DFT results

At the HSE06 (partly with r2SCAN force constants) + T-matrix level, a gallium atom occupying a carbon lattice site in zinc-blende SiC (in the q = -1 charge state) (remark: not checked against measurements; the defect's scattering is probably a little low; a weak resonance can come from the cell's size) shows a resonance frequency for phonon scattering of 4.9 THz.